Compound & System & Theory & Remark & Hirshfeld charge of the Sb atom (in the top atomic layer) [e] & Hirshfeld charge of the Sb atom (in the third atomic layer (between the dimer rows)) [e] & Hirshfeld charge of the Sb atom (in the third atomic layer (under a dimer row)) [e] & Hirshfeld charge of the Sb atom (in the fourth atomic layer (between the dimer rows)) [e] & Hirshfeld charge of the Sb atom (in the fourth atomic layer (under a dimer row)) [e] & Hirshfeld charge of the Sb atom (in the sixth atomic layer) [e] \\
\hline
hydrogen-terminated Si(001)-2×1 surface & neutral Sb atom on Si's site, periodic cell with a 2.36 nm² cross section & r2SCAN+rVV10 & a state is metallic, and so sensitive to the k-mesh & 0.22 & 0.14 & 0.14 & 0.14 & 0.14 & 0.14 \\